| compound | symmetry | case | theory | energy of substitution [eV] |
|---|---|---|---|---|
| Hf2Nb2S5Te3 | Pm | As substituting for Te (site 3 of 3), 1 in 6 | r2SCAN+rVV10 | 0.49 |